DFT results

crystal & case & method & remark & result \\
\hline
ZnO (P63mc) with Sb on 2.78% of the Zn sites (1.2×10²¹ cm⁻³) & periodic array of neutral dopants, at the undoped r2SCAN lattice, site symmetry 3m, no spin-orbit coupling & TASK on r2SCAN geometries & not checked against measurements; another form is close in energy, and other methods may prefer it & scattering potential of the dopant for conduction electrons (product of cell volume and r.m.s. matrix element, wave vector change 0.60 Å⁻¹, 1.05 eV from the band edge) 100 eV Å³ \\
β-phase Ga2O3 (C2/m) at a doping level of 1.6×10²¹ cm⁻³ (Ta substituting for 4.17% of the Ga atoms) & charge-neutral periodic doping, site bonded to 6 oxygen atoms, cell fixed to the undoped r2SCAN lattice, no spin-orbit interaction & r²SCAN & not checked against measurements & scattering potential of the dopant for conduction electrons (product of cell volume and r.m.s. matrix element, wave vector change 0.67 Å⁻¹, 1.21 eV from the band edge) 20 eV Å³ \\
ZnO (space group P6_3mc) doped with 8.8×10²⁰ cm⁻³ of Ti replacing 2.08% of the Zn atoms & periodic neutral impurities, r2SCAN lattice of the undoped host, spin-orbit coupling neglected & TASK on r2SCAN geometries & not checked against measurements & scattering potential of the dopant for conduction electrons (product of cell volume and r.m.s. matrix element, wave vector change 0.60 Å⁻¹, 1.05 eV from the band edge) 34 eV Å³ \\
ZnO (space group P63mc) doped with 1.2×10²¹ cm⁻³ Sc (2.78% of the Zn sublattice) & periodic neutral impurities, r2SCAN lattice of the undoped host, spin-orbit coupling neglected & TASK on r2SCAN geometries & not checked against measurements & scattering potential of the dopant for conduction electrons (product of cell volume and r.m.s. matrix element, wave vector change 0.60 Å⁻¹, 1.05 eV from the band edge) 27 eV Å³ \\
β-phase Ga2O3 (C2/m) at a doping level of 1.6×10²¹ cm⁻³ (Sn substituting for 4.17% of the Ga atoms) & periodically repeated neutral dopants, site with 6 O neighbors and point symmetry m, r2SCAN lattice constants of the pristine host, no SOC & HSE06 on r2SCAN geometries & not checked against measurements & scattering potential of the dopant for conduction electrons (product of cell volume and r.m.s. matrix element, wave vector change 0.67 Å⁻¹, 1.21 eV from the band edge) 94 eV Å³ \\
Si-site-doped SiGe (F-43m) with 8.7×10²⁰ N atoms per cm³ (3.7% of that sublattice) & ordered alloy supercell, periodic charge-neutral doping, pristine r2SCAN lattice constants, SOC not included & LAK on r2SCAN geometries & not checked against measurements & scattering potential of the dopant for conduction electrons (product of cell volume and r.m.s. matrix element, wave vector change 1.07 Å⁻¹, 0.12 eV from the band edge) 28 eV Å³ \\
ZnO (space group P63mc) doped with 2.6×10²¹ cm⁻³ Cd (6.25% of the Zn sublattice) & periodic neutral impurities, r2SCAN lattice of the undoped host, spin-orbit coupling neglected & TASK on r2SCAN geometries & not checked against measurements & scattering potential of the dopant for conduction electrons (product of cell volume and r.m.s. matrix element, wave vector change 0.60 Å⁻¹, 1.05 eV from the band edge) 53 eV Å³ \\
β-Ga2O3 (C2/m) with Ge on 1.67% of the Ga sites (6.3×10²⁰ cm⁻³) & periodic array of neutral dopants, site beside 4 O, at the undoped r2SCAN lattice, site symmetry m, no spin-orbit coupling & TASK on r2SCAN geometries & not checked against measurements; another form is close in energy, and other methods may prefer it & scattering potential of the dopant for conduction electrons (product of cell volume and r.m.s. matrix element, wave vector change 0.56 Å⁻¹, 0.92 eV from the band edge) 92 eV Å³ \\
Si3Ge:As (P-4m2, [As] = 3.8×10²⁰ cm⁻³, 3.12% of Ge sites) & ordered alloy supercell, periodic charge-neutral doping, pristine r2SCAN lattice constants, SOC not included & HSE06 on r2SCAN geometries & not checked against measurements & scattering potential of the dopant for conduction electrons (product of cell volume and r.m.s. matrix element, wave vector change 0.57 Å⁻¹, 0.21 eV from the band edge) 33 eV Å³ \\
InP:Bi (F-43m, [Bi] = 1.2×10²¹ cm⁻³, 6.25% of the P sublattice) & non-SOC calculation, ordered array of charge-neutral dopants, undoped r2SCAN+rVV10 cell parameters & LAK on r2SCAN geometries & not checked against measurements & scattering potential of the dopant for conduction electrons (product of cell volume and r.m.s. matrix element, wave vector change 1.07 Å⁻¹, 0.81 eV from the band edge) 23 eV Å³ \\
As-site-doped GaAs (F-43m) with 6.9×10²⁰ N atoms per cm³ (3.12% of that sublattice) & periodic neutral impurities, r2SCAN lattice of the undoped host, spin-orbit coupling neglected & HSE06 on r2SCAN geometries & not checked against measurements & scattering potential of the dopant for conduction electrons (product of cell volume and r.m.s. matrix element, wave vector change 0.96 Å⁻¹, 0.42 eV from the band edge) 290 eV Å³ \\
In-site-doped InAs (F-43m) with 2.8×10²⁰ Si atoms per cm³ (1.56% of that sublattice) & non-SOC calculation, ordered array of charge-neutral dopants, undoped r2SCAN+rVV10 cell parameters & LAK on r2SCAN geometries & not checked against measurements & scattering potential of the dopant for conduction electrons (product of cell volume and r.m.s. matrix element, wave vector change 0.45 Å⁻¹, 1.25 eV from the band edge) 210 eV Å³ \\
β-phase Ga2O3 (C2/m) at a doping level of 3.2×10²¹ cm⁻³ (Sn substituting for 8.33% of the Ga atoms) & periodically repeated neutral dopants, site with 6 O neighbors and point symmetry m, r2SCAN lattice constants of the pristine host, no SOC & LAK on r2SCAN geometries & not checked against measurements & scattering potential of the dopant for conduction electrons (product of cell volume and r.m.s. matrix element, wave vector change 0.87 Å⁻¹, 1.74 eV from the band edge) 57 eV Å³ \\
H-substituted SnO2 (P42/mnm, 1.04% of the O sublattice, dopant concentration 5.7×10²⁰ cm⁻³) & periodic neutral impurities, r2SCAN lattice of the undoped host, spin-orbit coupling neglected & LAK on r2SCAN geometries & not checked against measurements & scattering potential of the dopant for conduction electrons (product of cell volume and r.m.s. matrix element, wave vector change 0.57 Å⁻¹, 1.07 eV from the band edge) 210 eV Å³ \\
β-phase Ga2O3 (C2/m) at a doping level of 3.2×10²¹ cm⁻³ (Cl substituting for 5.56% of the O atoms) & periodic array of neutral dopants, site beside 3 Ga (1 of them tetrahedral), at the undoped r2SCAN lattice, no spin-orbit coupling & HSE06 on r2SCAN geometries & not checked against measurements & scattering potential of the dopant for conduction electrons (product of cell volume and r.m.s. matrix element, wave vector change 0.87 Å⁻¹, 1.74 eV from the band edge) 33 eV Å³ \\
Sb-doped 4H-SiC (P6₃mc, 1.0×10²¹ cm⁻³, 2.08% of Si sites substituted) & r2SCAN cell dimensions of the dopant-free crystal, periodic neutral dopants, h site 4-fold coordinated by C, local point group 3m, spin-orbit effects excluded & LAK on r2SCAN geometries & not checked against measurements; another form is close in energy, and other methods may prefer it & scattering potential of the dopant for conduction electrons (product of cell volume and r.m.s. matrix element, wave vector change 1.18 Å⁻¹, 0.00 eV from the band edge) 18 eV Å³ \\
SiGe:Pb (F-43m, [Pb] = 1.5×10²¹ cm⁻³, 6.25% of the Ge sublattice) & ordered alloy supercell, periodic charge-neutral doping, pristine r2SCAN lattice constants, SOC not included & r²SCAN & not checked against measurements & scattering potential of the dopant for conduction electrons (product of cell volume and r.m.s. matrix element, wave vector change 1.13 Å⁻¹, 0.07 eV from the band edge) 51 eV Å³ \\
zinc-blende SiC (3C, F-43m) containing 7.6×10²⁰ Bi atoms/cm³ in place of 1.56% of the C atoms & periodic neutral impurities, r2SCAN lattice of the undoped host, spin-orbit coupling neglected & TASK on r2SCAN geometries & not checked against measurements & scattering potential of the dopant for conduction electrons (product of cell volume and r.m.s. matrix element, wave vector change 1.44 Å⁻¹, 0.00 eV from the band edge) 220 eV Å³ \\
SiGe (F-43m) with Sn on 0.926% of the Si sites (2.2×10²⁰ cm⁻³) & ordered alloy, periodic array of neutral dopants, at the undoped r2SCAN lattice, no spin-orbit coupling & LAK on r2SCAN geometries & not checked against measurements & scattering potential of the dopant for conduction electrons (product of cell volume and r.m.s. matrix element, wave vector change 0.38 Å⁻¹, 0.00 eV from the band edge) 23 eV Å³ \\
Ge (Fd-3m) with As on 1.85% of the Ge sites (8.1×10²⁰ cm⁻³) & periodic array of neutral dopants, at the undoped r2SCAN lattice, no spin-orbit coupling, conduction band edge taken at L & TASK on r2SCAN geometries & not checked against measurements & scattering potential of the dopant for conduction electrons (product of cell volume and r.m.s. matrix element, wave vector change 0.64 Å⁻¹, 0.25 eV from the band edge) 69 eV Å³ \\
ZnO (space group P63mc) doped with 1.2×10²¹ cm⁻³ Ca (2.78% of the Zn sublattice) & periodic neutral impurities, r2SCAN lattice of the undoped host, spin-orbit coupling neglected & r²SCAN & not checked against measurements & scattering potential of the dopant for conduction electrons (product of cell volume and r.m.s. matrix element, wave vector change 0.60 Å⁻¹, 1.05 eV from the band edge) 42 eV Å³ \\
Si-site-doped SiGe (F-43m) with 3.7×10²⁰ Bi atoms per cm³ (1.56% of that sublattice) & ordered alloy supercell, periodic charge-neutral doping, pristine r2SCAN lattice constants, SOC not included & r²SCAN & not checked against measurements & scattering potential of the dopant for conduction electrons (product of cell volume and r.m.s. matrix element, wave vector change 0.57 Å⁻¹, 0.04 eV from the band edge) 54 eV Å³ \\
crystalline germanium (Fd-3m) with 8.1×10²⁰ cm⁻³ of silicon impurities occupying 1.85% of the lattice sites & periodic charge-neutral doping, pristine r2SCAN lattice constants, SOC not included, using the L-valley conduction band edge & TASK on r2SCAN geometries & not checked against measurements & scattering potential of the dopant for conduction electrons (product of cell volume and r.m.s. matrix element, wave vector change 0.64 Å⁻¹, 0.25 eV from the band edge) 22 eV Å³ \\
ZnO (space group P63mc) doped with 2.6×10²¹ cm⁻³ Hf (6.25% of the Zn sublattice) & periodic neutral impurities, r2SCAN lattice of the undoped host, spin-orbit coupling neglected & r²SCAN & not checked against measurements & scattering potential of the dopant for conduction electrons (product of cell volume and r.m.s. matrix element, wave vector change 0.60 Å⁻¹, 1.05 eV from the band edge) 21 eV Å³ \\
As-site-doped GaAs (F-43m) with 3.4×10²⁰ S atoms per cm³ (1.56% of that sublattice) & periodic neutral impurities, r2SCAN lattice of the undoped host, spin-orbit coupling neglected & r²SCAN & not checked against measurements & scattering potential of the dopant for conduction electrons (product of cell volume and r.m.s. matrix element, wave vector change 0.96 Å⁻¹, 0.43 eV from the band edge) 160 eV Å³ \\
InGaZnO4:Sn (R3m) at a doping concentration of 7.7×10²⁰ cm⁻³ (6.25% of In replaced) & Ga and Zn on separate crystal planes, periodically arranged neutral dopants, cell fixed to the undoped r2SCAN one, spin-orbit interaction omitted & r²SCAN & not checked against measurements & scattering potential of the dopant for conduction electrons (product of cell volume and r.m.s. matrix element, wave vector change 0.60 Å⁻¹, 1.09 eV from the band edge) 46 eV Å³ \\
InGaZnO4:Si (R3m) at a doping concentration of 7.7×10²⁰ cm⁻³ (6.25% of Zn replaced) & periodically doped crystal, Ga and Zn segregated by layer, neutral dopants in a C_s configuration, cell held at the pristine r2SCAN size and shape, no spin-orbit interaction & r²SCAN & not checked against measurements & scattering potential of the dopant for conduction electrons (product of cell volume and r.m.s. matrix element, wave vector change 0.60 Å⁻¹, 1.09 eV from the band edge) 5 eV Å³ \\
β-phase Ga2O3 (C2/m) at a doping level of 3.2×10²¹ cm⁻³ (W substituting for 8.33% of the Ga atoms) & periodically repeated neutral dopants, site with 6 O neighbors and point symmetry m, r2SCAN lattice constants of the pristine host, no SOC & r²SCAN & not checked against measurements; dopant states pin the Fermi level, so the carrier count is an estimate & scattering potential of the dopant for conduction electrons (product of cell volume and r.m.s. matrix element, wave vector change 0.87 Å⁻¹, 1.74 eV from the band edge) 19 eV Å³ \\
zinc-blende SiC (3C, F-43m) with 3.7% As substitution on the Si sublattice (1.8×10²¹ dopants/cm³) & periodic neutral impurities, r2SCAN lattice of the undoped host, spin-orbit coupling neglected & r²SCAN & not checked against measurements & scattering potential of the dopant for conduction electrons (product of cell volume and r.m.s. matrix element, wave vector change 0.96 Å⁻¹, 0.89 eV from the band edge) 15 eV Å³ \\
Si3Ge (P-4m2) with P on 12.5% of the Ge sites (1.5×10²¹ cm⁻³) & ordered alloy, periodic array of neutral dopants, at the undoped r2SCAN lattice, no spin-orbit coupling & r²SCAN & not checked against measurements & scattering potential of the dopant for conduction electrons (product of cell volume and r.m.s. matrix element, wave vector change 1.14 Å⁻¹, 0.20 eV from the band edge) 25 eV Å³ \\
Ge-site-doped SiGe (F-43m) with 8.7×10²⁰ Sn atoms per cm³ (3.7% of that sublattice) & ordered alloy supercell, periodic charge-neutral doping, pristine r2SCAN lattice constants, SOC not included & TASK on r2SCAN geometries & not checked against measurements & scattering potential of the dopant for conduction electrons (product of cell volume and r.m.s. matrix element, wave vector change 1.07 Å⁻¹, 0.12 eV from the band edge) 7 eV Å³ \\
Sb-substituted SnO2 (P42/mnm, 2.08% of the Sn sublattice, dopant concentration 5.7×10²⁰ cm⁻³) & periodic neutral impurities, r2SCAN lattice of the undoped host, spin-orbit coupling neglected & TASK on r2SCAN geometries & not checked against measurements & scattering potential of the dopant for conduction electrons (product of cell volume and r.m.s. matrix element, wave vector change 0.57 Å⁻¹, 1.07 eV from the band edge) 150 eV Å³ \\